Calculated properties

HSE06 on r2SCAN geometries gives an H atom (of a hydroxyl; nearest O at 0.969 and 2.17 Å; its O has Ga at 1.89 Å (which has 4 O), Zn at 2.00 Å (4 O)) at interstitial H (charge +1; as a hydroxyl; nearest metals Ga at 2.4 Å, Zn at 2.4 Å, Ga at 2.6 Å, In at 2.9 Å and Ga at 3.1 Å) in amorphous indium gallium zinc oxide with an atomic ratio of In:Ga:Zn = 1:3:6 (remark: such values missed their lab check, which had only other elements; a learned potential made the glass) a quadrupole coupling C_Q of ²H of 0.285 MHz and a field-gradient asymmetry η of 0.06.
ωB97M-V/SMD//B3LYP-D4 gives In-O bond breaking by H3PO4(aq) in In2O3 modeled as an In(OH)F(H2O)-OIn(OH)2(H2O) cluster (3 additional explicit H₂O, etchant at 1 mol L⁻¹, path starting with binding of the new group at the metal center) (remark: this method missed its lab check; the change with temperature is unreliable; the metal has fewer neighbors than in many solids, so may react far more easily than its film; the metal may hold too few waters; ωB97M-V's barriers on metals are below measured ones; forms with a further bridge, which can be much lower, were left out) a Gibbs energy barrier at 80 °C (largest rise from the reactants or any minimum reached first) of 47.8 kJ/mol, a log10 of the Eyring rate per bond in s⁻¹ (80 °C, 1 mol/L of etchant) of 5.8, a Gibbs energy barrier at 160 °C (largest rise from the reactants or any minimum reached first) of 49.3 kJ/mol and a log10 of the Eyring rate per bond in s⁻¹ (160 °C, 1 mol/L of etchant) of 7.0.
rev-vdW-DF2 predicts that the dissociation of adsorbed CH2NH2 into adsorbed CH2NH and H on Co(0001) has a N-H distance in the transition state (breaking bond) of 1.47 Å, a magnitude of the transition state's imaginary frequency (rigid slab) of 1189 cm-1, a net Bader charge on the adsorbate in the transition state of -0.37 e and a zero-point correction to the forward barrier of -0.23 eV.
LAK ΔSCF on r2SCAN geometries gives an In atom (neighbours O at 2.05, 2.15, 2.17 and 2.24 Å; H at 1.92 Å; nearest metal In at 3.11 Å; 1.92 Å from the defect) at an O vacancy holding one H (charge -1; as H on metal; the missing O was bonded to 3 In; nearest metals In at 2.0 Å, In at 2.0 Å, In at 2.2 Å, In at 3.3 Å and In at 3.8 Å) in amorphous In-Zn oxide (In:Zn = 2:1) (remark: not checked against measurements; a learned potential made the glass; the structure isn't a minimum in HSE06; it may ionize in a larger cell; metals trap two of the electrons, and in HSE06 such forms are almost never as stable as charge +1; includes a lasting rearrangement of the glass; without the cell's charged background, about 0.2 eV higher per unit of positive charge) a core-level In 3d binding-energy shift (relative to its element's mean in the defect-free film) of 0.03 eV.
r2SCAN+rVV10 predicts that a parallel bilayer of PtS2 on GaS with its upper layer shifted 1/6 of the cell's long diagonal from AbbA AbC stacking (sites lettered from the bottom, anions in capitals, strained to a common lattice, AbbA BcA is at 1/3) (remark: not checked against measurements) has an energy relative to AbbA BcA stacking of 49.66 meV per unit cell, an interlayer spacing between the facing atomic planes of 3.485 Å and an electrostatic potential step (vacuum above minus below) of -89.8 mV.
rev-vdW-DF2 with spin-orbit coupling gives a stack of MoS2, MoS2 and WS2 (bottom to top) in AbA CaC BcB stacking (sites lettered from the bottom, anions in capitals, strained to a common lattice) (remark: not checked against measurements) a share of the conduction band minimum on layer 2 from the bottom of 55 % and a share of the conduction band minimum on layer 3 from the bottom of 22 %.
r2SCAN meta-GGA predicts that an O atom (bonded to 2 In and 1 Ga; 3.28 Å from the defect) at an O vacancy holding one H (charge +1; as H on metal; the missing O was bonded to 1 In and 2 Ga; nearest metals Ga at 2.1 Å, In at 2.3 Å, Ga at 2.7 Å, Ga at 3.3 Å and In at 3.5 Å) in amorphous In-Ga oxide (In:Ga = 3:1) (remark: such values missed their lab check; a learned potential made the glass) has a quadrupole coupling C_Q of ¹⁷O of 6.20 MHz and a field-gradient asymmetry η of 0.29.
rev-vdW-DF2 predicts that an ordered monolayer of the aminosilane C22H49NSi (O-H* + R-SiMe2(NMe2) → O-SiMe2R* + HNMe2, R = octadecyl) on α-quartz SiO2(0001) slab with a geminal hydroxyl coverage of 9.7 OH/nm² (grafting density 3.25 molecules/nm², 2 per simulation cell) (remark: not checked against measurements) has a reaction energy per molecule (from the uncoated surface and the gas, negative if favourable) of -1.35 eV and a reaction energy per area (from the uncoated surface and the gas, negative if favourable) of -4.4 eV/nm².